First-principles data

## amorphous Ga0.7Tb0.3O1.5 on 4H-SiC
DFT (r2SCAN) results
remark: a learned potential made the glass
insulator density: 5.882 g/cm3
optical dielectric constant of the insulator: 3.443

## In0.625Al0.0625Ga0.3125P/GaAsP (43.75% P) heterojunction grown on GaAs(001)
HSE06 + SOC results
Ec(GaAs0.5625P0.4375) - Ec(In0.625Al0.0625Ga0.3125P): 0.156 eV
Ev(In0.625Al0.0625Ga0.3125P) - Ev(GaAs0.5625P0.4375): -0.321 eV
calculated energy gap of In0.625Al0.0625Ga0.3125P: 1.837 eV
calculated energy gap of GaAs0.5625P0.4375: 1.672 eV

## P4/mmm TiAl(110) on P-4m2 HgCdTe2(001) [zincblende (100)]
r2SCAN+rVV10 results
smallest cross-interface atomic separation: 2.72 Å
interfacial dipole: -0.28 eV

## Ta3Au on Ge(111)
DFT (r2SCAN) results
energy per unit interface area: 0.73 J m-2

## bilayer Sb2Te2Se
r2SCAN+rVV10 results
remark: this method failed a lab check: work of separation
work of adhesion (Wad): 0.314 J m-2

## CdZnTe2(001) contacted by Pd
DFT (r2SCAN) results
energy per unit interface area: 0.04 J m-2

## Pt3La deposited on amorphous ZrO2
r2SCAN with HSE06 band edges results
remark: a learned potential made the glass; doubtful
EF − Ev at the interface: 3.677 eV

## Ti-terminated tetragonal perovskite-structured PbTiO3(100) with a Pt3Sn(111) overlayer
r2SCAN+rVV10 with HSE06 band edges results
Ec − EF at the interface: 1.41 eV

## amorphous Zn0.8Ga0.2O1.1–GaN interface
r2SCAN with hybrid band edges results
remark: a learned potential made the glass; this method failed a lab check: barrier for electrons
Ec(Zn0.8Ga0.2O1.1) - Ec(GaN): -0.353 eV

## Zn(0001) on ZrO2(210) (polar orthorhombic hafnia structure)
r2SCAN+rVV10 results
interfacial separation: 2.18 Å

## AlGaN (43.75% Al)/AlGaN (18.75% Al) heterojunction grown on GaN(0001)
HSE06 + SOC results
Ec(Al0.1875Ga0.8125N) - Ec(Al0.4375Ga0.5625N): -0.289 eV
calculated energy gap of Al0.4375Ga0.5625N: 4.003 eV
calculated energy gap of Al0.1875Ga0.8125N: 3.572 eV

## Zr-terminated orthorhombic perovskite-structured CaZrO3(010) with an Ag(001) overlayer
r2SCAN+rVV10 results
interfacial separation: 2.21 Å

## WZr on amorphous HfO2
r2SCAN with HSE06 band edges results
remark: a learned potential made the glass; doubtful
EF − Ev at the interface: 4.353 eV

## TaC(100) [Fm-3m] contact to Lu2Ti2O7(100) [Fd-3m]
r2SCAN+rVV10 with HSE06 band edges results
remark: this method failed a lab check: a barrier's change between two metals on one substrate
Ec − EF at the interface: 0.42 eV
EF − Ev at the interface: 3.85 eV

## B(11-20) [R-3m] on top of ScF3(110) [Pm-3m]
r2SCAN+rVV10 with HSE06 band edges results
Ev(B) - Ev(ScF3): 7.39 eV
Ec(B) - Ec(ScF3): 0.65 eV

## BP(001) contacted by Nb
r2SCAN with HSE06 band edges results
remark: this method failed a lab check: a barrier's change between two contacts on one III–V crystal; this method failed a lab check: a barrier's change between two nitrides or other such compounds on Si or Ge
Ec − EF at the interface: 0.73 eV
EF − Ev at the interface: 1.21 eV